Computed values

## tetragonal SrMg2Ir2 [I4/mmm]
DFT-r2SCAN results
plasma frequency: 1.32 eV
rms Fermi velocity: 3.10 ×10⁵ m/s
resistivity times mean free path: 102 ×10⁻¹⁶ Ω m²
lowest plasma frequency: 0.91 eV
highest plasma frequency: 1.89 eV
resistivity times mean free path along best axis: 52.4 ×10⁻¹⁶ Ω m²

## LaMg9Ag2 [I41/amd]
DFT-r2SCAN results
plasma frequency: 3.15 eV
rms Fermi velocity: 4.50 ×10⁵ m/s
resistivity times mean free path: 25.2 ×10⁻¹⁶ Ω m²
lowest plasma frequency: 2.82 eV
highest plasma frequency: 3.31 eV
resistivity times mean free path along best axis: 23.0 ×10⁻¹⁶ Ω m²

## orthorhombic LaPd3Ge [Cmcm]
DFT-r2SCAN results
plasma frequency: 3.59 eV
rms Fermi velocity: 4.15 ×10⁵ m/s
resistivity times mean free path: 17.2 ×10⁻¹⁶ Ω m²
lowest plasma frequency: 2.90 eV
highest plasma frequency: 4.44 eV
resistivity times mean free path along best axis: 12.5 ×10⁻¹⁶ Ω m²

## triclinic Fe2Rh5Ir2 [P-1]
DFT-r2SCAN results
plasma frequency: 2.93 eV
rms Fermi velocity: 2.08 ×10⁵ m/s
resistivity times mean free path: 13.1 ×10⁻¹⁶ Ω m²
lowest plasma frequency: 2.71 eV
highest plasma frequency: 3.23 eV
resistivity times mean free path along best axis: 11.5 ×10⁻¹⁶ Ω m²

## orthorhombic MgPd14Ag [Amm2]
DFT-r2SCAN results
plasma frequency: 4.68 eV
rms Fermi velocity: 3.54 ×10⁵ m/s
resistivity times mean free path: 9.80 ×10⁻¹⁶ Ω m²
lowest plasma frequency: 3.90 eV
highest plasma frequency: 5.20 eV
resistivity times mean free path along best axis: 8.11 ×10⁻¹⁶ Ω m²

## orthorhombic Y3Mg4Cu4 [Immm]
DFT-r2SCAN results
plasma frequency: 4.14 eV
rms Fermi velocity: 4.44 ×10⁵ m/s
resistivity times mean free path: 14.1 ×10⁻¹⁶ Ω m²
lowest plasma frequency: 3.66 eV
highest plasma frequency: 4.56 eV
resistivity times mean free path along best axis: 10.8 ×10⁻¹⁶ Ω m²

## orthorhombic Sr2PdGe [Amm2]
DFT-r2SCAN results
plasma frequency: 2.81 eV
rms Fermi velocity: 4.14 ×10⁵ m/s
resistivity times mean free path: 29.5 ×10⁻¹⁶ Ω m²
lowest plasma frequency: 1.33 eV
highest plasma frequency: 4.32 eV
resistivity times mean free path along best axis: 14.6 ×10⁻¹⁶ Ω m²

## Mg7Rh [R-3m]
DFT-r2SCAN results
plasma frequency: 5.97 eV
rms Fermi velocity: 8.60 ×10⁵ m/s
resistivity times mean free path: 12.1 ×10⁻¹⁶ Ω m²
lowest plasma frequency: 5.61 eV
highest plasma frequency: 6.15 eV
resistivity times mean free path along best axis: 11.6 ×10⁻¹⁶ Ω m²

## SrGaSn [P-6m2]
DFT-r2SCAN results
plasma frequency: 4.53 eV
rms Fermi velocity: 7.88 ×10⁵ m/s
resistivity times mean free path: 19.7 ×10⁻¹⁶ Ω m²
lowest plasma frequency: 3.10 eV
highest plasma frequency: 5.10 eV
resistivity times mean free path along best axis: 16.1 ×10⁻¹⁶ Ω m²

## orthorhombic Yb2Cu2Al [Immm]
DFT-r2SCAN results
plasma frequency: 3.49 eV
rms Fermi velocity: 3.29 ×10⁵ m/s
resistivity times mean free path: 14.3 ×10⁻¹⁶ Ω m²
lowest plasma frequency: 3.12 eV
highest plasma frequency: 4.01 eV
resistivity times mean free path along best axis: 11.5 ×10⁻¹⁶ Ω m²

## monoclinic Sc4BiAsTe2 [P2/m]
DFT-r2SCAN results
plasma frequency: 3.20 eV
rms Fermi velocity: 4.25 ×10⁵ m/s
resistivity times mean free path: 21.5 ×10⁻¹⁶ Ω m²
lowest plasma frequency: 2.74 eV
highest plasma frequency: 3.58 eV
resistivity times mean free path along best axis: 17.3 ×10⁻¹⁶ Ω m²

## cubic MgAu7 [Fm-3m]
DFT-r2SCAN results
plasma frequency: 7.94 eV
rms Fermi velocity: 12.2 ×10⁵ m/s
resistivity times mean free path: 9.87 ×10⁻¹⁶ Ω m²

## tetragonal HfAg2 [I4/mmm]
DFT-r2SCAN results
plasma frequency: 3.62 eV
rms Fermi velocity: 5.64 ×10⁵ m/s
resistivity times mean free path: 21.7 ×10⁻¹⁶ Ω m²
lowest plasma frequency: 3.22 eV
highest plasma frequency: 3.81 eV
resistivity times mean free path along best axis: 19.3 ×10⁻¹⁶ Ω m²

## orthorhombic Rh2SiAs [Pmc2_1]
DFT-r2SCAN results
plasma frequency: 3.73 eV
rms Fermi velocity: 7.18 ×10⁵ m/s
resistivity times mean free path: 25.6 ×10⁻¹⁶ Ω m²
lowest plasma frequency: 2.79 eV
highest plasma frequency: 4.86 eV
resistivity times mean free path along best axis: 15.0 ×10⁻¹⁶ Ω m²

## monoclinic Mg3PdGa3 [C2/m]
DFT-r2SCAN results
plasma frequency: 4.96 eV
rms Fermi velocity: 8.28 ×10⁵ m/s
resistivity times mean free path: 18.2 ×10⁻¹⁶ Ω m²
lowest plasma frequency: 3.59 eV
highest plasma frequency: 6.50 eV
resistivity times mean free path along best axis: 12.0 ×10⁻¹⁶ Ω m²

## monoclinic Ca3Au2Zn4 [C2/m]
DFT-r2SCAN results
plasma frequency: 5.57 eV
rms Fermi velocity: 6.84 ×10⁵ m/s
resistivity times mean free path: 11.8 ×10⁻¹⁶ Ω m²
lowest plasma frequency: 4.95 eV
highest plasma frequency: 6.16 eV
resistivity times mean free path along best axis: 9.46 ×10⁻¹⁶ Ω m²